{"compound": "TaSi2", "space_group": "P6222", "system": "rhenium diffusion via vacancies, on Ta's site, paired with a vacancy of Ta", "method": "r2SCAN", "Bader charge on Re in the most stable configuration [e]": -0.58, "Re magnetic moment in the lowest-energy configuration [Bohr magnetons]": 0, "defect-induced volume change upon relaxation, lowest-energy state [Å³]": -9.9, "nearest rhenium-silicon separation in the lowest-energy state [Å]": 2.56, "nearest rhenium-tantalum separation in the lowest-energy state [Å]": 3.21}
{"compound": "V2N", "space_group": "P-31m", "system": "diffusion of interstitial rhenium", "method": "r2SCAN", "Bader atomic charge of rhenium in the transition-state configuration [e]": -0.68, "transition-state rhenium magnetic moment [Bohr magnetons]": 0, "saddle-point relaxation volume [Å³]": 18.4, "shortest Re–N separation in the transition-state geometry [Å]": 2.17, "shortest Re–V separation in the transition-state geometry [Å]": 2.31}
{"compound": "Mo2C", "space_group": "Pbcn", "system": "diffusion of interstitial rhenium, axes a < c < b", "method": "r2SCAN", "Bader charge on Re in the most stable configuration [e]": 0.26, "Re magnetic moment in the lowest-energy configuration [Bohr magnetons]": 0, "defect-induced volume change upon relaxation, lowest-energy state [Å³]": 15.8, "nearest rhenium-carbon separation in the lowest-energy state [Å]": 2.00, "nearest rhenium-molybdenum separation in the lowest-energy state [Å]": 2.39}
{"compound": "NbSi2", "space_group": "P6222", "system": "Re on Nb's site", "method": "r2SCAN", "q_Bader(Re) [e]": -0.53, "local magnetic moment on Re [Bohr magnetons]": 0, "Ω_rel [Å³]": -6.0, "closest Re-Si contact [Å]": 2.58, "closest Re-Nb contact [Å]": 3.26}
{"compound": "ZrC", "space_group": "Fm-3m", "system": "Re migration by the vacancy mechanism, on Zr's site, paired with a vacancy of Zr", "method": "r2SCAN", "Bader atomic charge of rhenium in the transition-state configuration [e]": 0.56, "transition-state rhenium magnetic moment [Bohr magnetons]": 0, "saddle-point relaxation volume [Å³]": -0.8, "shortest Re–C separation in the transition-state geometry [Å]": 1.87}